Compound, Space group, Functional, Result
K3La3HfS8, R-3m, r2SCAN+rVV10, mean K Bader volume 21.6 Å^3; mean La Bader volume 21.5 Å^3; mean Hf Bader volume 12.7 Å^3; mean S Bader volume 34.7 Å^3
Bi2ZnZrO6, R3, r2SCAN, mean Bi Bader volume 18.8 Å^3; mean Zn Bader volume 9.5 Å^3; mean Zr Bader volume 10.3 Å^3; mean O Bader volume 13.5 Å^3
MgRh4Zn5, C2/m, r2SCAN, mean Mg Bader volume 5.0 Å^3; mean Rh Bader volume 18.0 Å^3; mean Zn Bader volume 11.9 Å^3
Sr3Rh2Zn9, Immm, r2SCAN, mean Sr Bader volume 18.8 Å^3; mean Rh Bader volume 21.4 Å^3; mean Zn Bader volume 19.6 Å^3
ScRhPdSb, F-43m, r2SCAN, mean Sc Bader volume 10.2 Å^3; mean Rh Bader volume 19.6 Å^3; mean Pd Bader volume 18.3 Å^3; mean Sb Bader volume 20.2 Å^3
Y-124 (Y-124), -, r2SCAN, mean Ba Bader volume 22.1 Å^3; mean Y Bader volume 11.9 Å^3; mean Cu Bader volume 11.2 Å^3; mean O Bader volume 12.6 Å^3
La2AlGe3, Pmm2, r2SCAN, mean La Bader volume 23.8 Å^3; mean Al Bader volume 15.2 Å^3; mean Ge Bader volume 26.8 Å^3
C6Br2F4, P21/c, r2SCAN+rVV10, mean C Bader volume 8.7 Å^3; mean Br Bader volume 34.3 Å^3; mean F Bader volume 15.2 Å^3
V2Ru3Rh3, Pmmm, r2SCAN, mean V Bader volume 9.1 Å^3; mean Ru Bader volume 14.8 Å^3; mean Rh Bader volume 15.0 Å^3
ordered W0.3125Mo0.6875, Pm, r2SCAN, mean W Bader volume 16.6 Å^3; mean Mo Bader volume 15.3 Å^3
Tl3CrBr6, P21/c, r2SCAN+U+rVV10, mean Tl Bader volume 30.9 Å^3; mean Cr Bader volume 10.3 Å^3; mean Br Bader volume 35.1 Å^3
Cs3Bi(AsO4)2, P-3m1, r2SCAN, mean Cs Bader volume 34.3 Å^3; mean Bi Bader volume 17.4 Å^3; mean As Bader volume 7.7 Å^3; mean O Bader volume 17.5 Å^3
TeSe3O, P1, r2SCAN+rVV10, mean Te Bader volume 24.3 Å^3; mean Se Bader volume 31.6 Å^3; mean O Bader volume 15.3 Å^3
ordered Zr0.25Ti0.75Au, P4mm, r2SCAN, mean Zr Bader volume 16.2 Å^3; mean Ti Bader volume 12.7 Å^3; mean Au Bader volume 21.7 Å^3
Ba(NH3)2(BH4)2, Pnc2, r2SCAN+rVV10, mean Ba Bader volume 25.9 Å^3; mean B Bader volume 3.7 Å^3; mean N Bader volume 19.0 Å^3; mean H Bader volume 7.8 Å^3
C7H8MnO7, P3221, r2SCAN+rVV10, mean Mn Bader volume 10.1 Å^3; mean H Bader volume 3.5 Å^3; mean C Bader volume 9.6 Å^3; mean O Bader volume 16.9 Å^3